Simulation summary

When V5SiC2 (001) (I4/mcm, #140) (top layer a half-occupied layer of Si, then 2 V) is calculated with r²SCAN, the mean of the two principal surface stresses (tension positive) is 1.3 N/m.

When a randomly substituted solid solution of MgW0.65Mo0.35O4 (P2/c, #13) is calculated with HSE06, the calculated E_gap is 4.29 eV.

We ran HSE06 on Hf on Sm's site in Sm(SeO3)Cl (Pnma) (remark: 4f levels left out) and found that its (-/+) transition level above the valence band is 3.95 eV and its (-/+) transition level below the conduction band is 2.09 eV.

When mullite-type Al8O18B4 (100) (top layer O (out of 3 O), then O (out of AlO5), a half-occupied layer of Al, O, AlO4 (out of AlO5), 2 O (out of 3 O) and B) is calculated with r²SCAN, the filled surface-state level above Ev is 1.40 eV and the mean of the two principal surface stresses (tension positive) is 0.3 N/m.

We ran r2SCAN with HSE06 band edges on a Na atom occupying a Sr lattice site (Na_{Sr}) in beta-SrCN2 (remark: further charges may be stable) and found that its (-/0) acceptor level above the valence band is 1.11 eV and its (-/0) acceptor level below the conduction band is 3.27 eV.

We ran PBE0 on a vacancy–vacancy defect pair (V_{Hf}–V_{O}) in hafnon (HfSiO4) (remark: the host may rearrange around v_Hf–v_O(+3); v_Hf–v_O(+3) may not be converged; the host may rearrange around v_Hf–v_O(+2)) and found that its (2+/3+) triple donor level above the valence band is 0.90 eV.

We ran r²SCAN on Al7Au3Ho (01-12) (R-3c, #167) (top layer Au, then Al and Ho and, on the other side, top layer Al, then Al and AuAl) and found that its surface energy averaged over both terminations is 1.39 J/m² and its mean direction-averaged surface stress (tensile positive) is 1.2 N/m.

When CuGePS (10-11) (R3m, #160) (top layer Cu, then P) is calculated with r²SCAN, the vacuum work function is 5.59 eV.

We ran r2SCAN+rVV10 on NiSr3Ba (Pmn2_1, #31) and found that its d_interlayer (bulk) is 7.41 angstrom and its shortest interlayer contact distance d_min is 4.30 angstrom.

When a N atom occupying a Te lattice site (N_{Te}) in AlGaTe3 (Cc, #9) (Wyckoff position 4a (0.36, 0.42, 0.62)) is calculated with HSE06, the (-/0) acceptor level above the valence band is 0.04 eV and the (-/0) acceptor level below the conduction band is 1.36 eV.

When a neutral O vacancy (V_{O}) in Co3B2O6 kotoite (Wyckoff position 8h (0.2, 0.71, 0.36), in the O-rich limit) is calculated with r2SCAN+U, the change in net magnetisation is 0.0 μB.

We ran r2SCAN+rVV10 on NbOF3 (Aem2, #39) and found that its calculated energy band gap of an isolated layer is 3.37 eV.